First-principles data

| formula | system | theory | remark | result |
|---|---|---|---|---|
| interstitial H near the interface of Si4O5N2 on Si(001) | 0.9 Å into the Si from interface 2, bonded to 1 N at charge +1, bonded to 1 Si at charge -1 | DFT-HSE06 | one site in one model; this method missed its lab check | isotropic hyperfine coupling constant A_iso of the 29Si nucleus with the most spin density, charge state 0 -220.5 MHz |
| a regular Si-Si bond with added H and OH near the interface of nitrided SiO2 on Si(001) | 1.2 Å into the Si from interface 1 | DFT-HSE06 | one site in one model; this method missed its lab check | isotropic hyperfine coupling constant A_iso of the 29Si nucleus with the most spin density, charge state +1 -0.8 MHz |
| O vacancy near the SiO2/polar-GaN interfaces | Ga-face (0001) GaN/a-SiO2 interface 1, site 4.4 Å into the SiO2, bonded to 2 Si | DFT-HSE06 | one site in one model; this method missed its lab check | isotropic hyperfine coupling constant A_iso of the 29Si nucleus with the most spin density, charge state +1 -1044.8 MHz |
| Ge vacancy near the interface of coherently strained Si0.75Ge0.25 on a Si(001) substrate | 4.9 Å from interface 1 on the Si0.75Ge0.25 side, at a site with 1 Ge and 3 Si nearest neighbours | DFT-HSE06 | one site in one model; this method missed its lab check | isotropic hyperfine coupling constant A_iso of the 29Si nucleus with the most spin density, charge state -1 -384.7 MHz |
| N dangling bond (backed by two Si) with added H near the interface of SiO2 on Si3N4 (model 2) | d_int = 1.2 Å (in a-Si3N4, from interface #2) | DFT-HSE06 | one site in one model; this method missed its lab check | isotropic hyperfine coupling constant A_iso of the 29Si nucleus with the most spin density, charge state +1 -1154.1 MHz |
| trivalent silicon defect bonded to three Si atoms near the interface of Al-doped HfO2/SiO2 on Si(001) | 0.7 Å inside the Si from interface 1, where its top (001) surface meets SiO2 | DFT-HSE06 | one site in one model; this method missed its lab check | isotropic hyperfine coupling constant A_iso of the 29Si nucleus with the most spin density, charge state 0 -271.8 MHz |
| Si3N4/Si(001) interface with a nearby nitrogen vacancy | site in the amorphous Si3N4 film, 2.1 Å off interface 1, CN = 3 (Si) | DFT-HSE06 | one site in one model; this method missed its lab check | isotropic hyperfine coupling constant A_iso of the 29Si nucleus with the most spin density, charge state 0 -792.7 MHz |
| V_O with added H near the a-SiO2/a-InGaZnO4 interface | d_int = 5.6 Å (in a-SiO2, from interface #1) | DFT-HSE06 | one site in one model; the passivant doesn't stay bonded at the defect; its depth differs with its charge; this method missed its lab check | isotropic hyperfine coupling constant A_iso of the 29Si nucleus with the most spin density, charge state +2 -1203.9 MHz |
| interstitial hydrogen close to the interface of SiO2 with the (1-100) face of 4H-SiC | 0.1 Å into the 4H-SiC from interface 1, bonded to 1 O at charge +1, bonded to 1 O at charge -1 | DFT-HSE06 | one site in one model; this method missed its lab check | isotropic hyperfine coupling constant A_iso of the 29Si nucleus with the most spin density, charge state 0 -1158.0 MHz |
| O vacancy near the interface of SiO2 on Si-strained Si0.5Ge0.5(001) | site in the amorphous SiO2 film, 4.5 Å off interface 2, CN = 2 (Si) | DFT-HSE06 | one site in one model; this method missed its lab check | isotropic hyperfine coupling constant A_iso of the 29Si nucleus with the most spin density, charge state +1 -1140.8 MHz |
| single O vacancy in the near-interface region of an amorphous SiO2/(-201)-oriented β-Ga2O3 structure | site in the amorphous SiO2 film, 1.4 Å off interface 1, CN = 2 (Si) | DFT-HSE06 | one site in one model; this method missed its lab check | isotropic hyperfine coupling constant A_iso of the 29Si nucleus with the most spin density, charge state +1 -1233.1 MHz |
| O vacancy near the interface of a-SiO2 on ML MoS2 | site in the amorphous SiO2 film, 1.8 Å off interface 1, CN = 2 (Si) | HSE06+D3(BJ) | one site in one model; this method missed its lab check | isotropic hyperfine coupling constant A_iso of the 29Si nucleus with the most spin density, charge state +1 -1088.9 MHz |
| a Si dangling bond (backed by two Si and one Ge) near the interface of nitrided SiO2 on Si0.75Ge0.25(110) strained to Si | 0.7 Å into the Si0.75Ge0.25 from interface 1 | DFT-HSE06 | one site in one model; this method missed its lab check | isotropic hyperfine coupling constant A_iso of the 29Si nucleus with the most spin density, charge state 0 -276.5 MHz |
| Si2N2O/Si(001) interface with a nearby nitrogen vacancy | site in the amorphous Si2N2O film, 2.6 Å off interface 2, CN = 3 (Si) | DFT-HSE06 | one site in one model; the defect moves or rebonds away from this site; this method missed its lab check | isotropic hyperfine coupling constant A_iso of the 29Si nucleus with the most spin density, charge state 0 -852.6 MHz |
| vacant Si site near the interface between a pseudomorphic Si0.5Ge0.5 layer and its Si(001) substrate | d = 0.7 Å into Si from interface 1, site coordinated by 1 Ge and 3 Si atoms | DFT-HSE06 | one site in one model; this method missed its lab check | isotropic hyperfine coupling constant A_iso of the 29Si nucleus with the most spin density, charge state +1 -299.2 MHz |
| N vacancy near the Si3N4/polar-GaN interfaces | Ga-face (0001) GaN/a-Si3N4 interface 1, site 3.7 Å into the Si3N4, bonded to 3 Si | DFT-HSE06 | one site in one model; the defect moves or rebonds away from this site; this method missed its lab check | isotropic hyperfine coupling constant A_iso of the 29Si nucleus with the most spin density, charge state 0 -213.0 MHz |
| interstitial H near the interface of ZrO2/SiO2 on Si(001) | 1.0 Å into the Si from interface 1, the upper (001) face of Si against SiO2, bonded to 2 Si at charge +1, bonded to 1 Zr at charge -1 | DFT-HSE06 | one site in one model; this method missed its lab check | isotropic hyperfine coupling constant A_iso of the 29Si nucleus with the most spin density, charge state 0 -99.3 MHz |
| interstitial Hf near the interface of monoclinic HfO2(001) on amorphous SiO2 | 1.1 Å into the amorphous SiO2 from interface 2, bonded to 5 O at charge +4, bonded to 6 O at charge -2 | DFT-HSE06 | one site in one model; the defect moves or rebonds away from this site; this method missed its lab check | isotropic hyperfine coupling constant A_iso of the 29Si nucleus with the most spin density, charge state +3 -1416.2 MHz |
| interstitial H near the interface of HfO2/SiO2 on Si0.75Ge0.25(001) strained to Si | 6.6 Å into the Si0.75Ge0.25 from interface 4, the lower (001) face of Si0.75Ge0.25 against SiO2, bonded to 2 Si at charge +1, bonded to 1 Si at charge -1 | DFT-HSE06 | one site in one model; this method missed its lab check | isotropic hyperfine coupling constant A_iso of the 29Si nucleus with the most spin density, charge state 0 -151.4 MHz |
| O-vacancy defect near the Hf0.5Zr0.5O2(100) (orthorhombic)/SiO2 (amorphous) interface | mixed Hf/Si coordination (1 Hf, 1 Si), 0.6 Å inside a-SiO2 from interface 1 | DFT-HSE06 | one site in one model; this method missed its lab check | isotropic hyperfine coupling constant A_iso of the 29Si nucleus with the most spin density, charge state +1 -1069.1 MHz |
| Si dangling bond back-bonded to three Si atoms near the interface of a Si(001)/SiO2/Al2O3 stack | 0.5 Å inside the Si from interface 1, where its top (001) surface meets SiO2 | DFT-HSE06 | one site in one model; this method missed its lab check | isotropic hyperfine coupling constant A_iso of the 29Si nucleus with the most spin density, charge state 0 -279.8 MHz |
| hydrogen interstitial near the heterointerface of an amorphous ZrO2 film on amorphous SiO2 | 1.3 Å from interface 1 in a-SiO2, bonded to 1 O for q = +1 and to 1 Si for q = -1 | DFT-HSE06 | one site in one model; the H stays a proton, with its electrons on the stack's own atoms; this method missed its lab check | isotropic hyperfine coupling constant A_iso of the 29Si nucleus with the most spin density, charge state 0 -1089.2 MHz |
| an O vacancy near the interface of amorphous Al2O3 on amorphous SiO2 | 3.0 Å into the amorphous SiO2 from interface 2, at a site bonded to 2 Si | DFT-HSE06 | one site in one model; this method missed its lab check | isotropic hyperfine coupling constant A_iso of the 29Si nucleus with the most spin density, charge state +1 -1248.2 MHz |